A (010)-oriented surface of SiGe in P21/m (3.9 Å thick hydrogen-passivated film) was studied in HISS, where its calculated band gap equals 3.1 eV. Measurements on Si0.5Ge0.5 (alloy, amorphous) find an optical gap of 1.43 eV (film, hydrogenated a-Si,Ge:H, about 50 at.% Ge, magnetron sputtered, Tauc plot). Within DFT-HSE06, a (001)-oriented surface of TiCoP in Pnma (10.2 Å thick) (remark: doubtful: it includes the strain energy of another functional's geometry) is found to have an E_surf of 3.0 J m-2.